Simulation summary

* Sr2SnI6 (C2/m): DFT (LDA) V/N 40 A^3/atom
* monoclinic Ba₂HgAsSb (P2₁/m, monoclinic): DFT-HSE06 V/N 37 A^3/atom
* tetragonal Ni₂AuCd (P4/mmm, tetragonal): HSEsol+SOC V/N 14 A^3/atom
* tetragonal V₄CrNi (P4/mmm, tetragonal): r²SCAN+rVV10 V/N 12 A^3/atom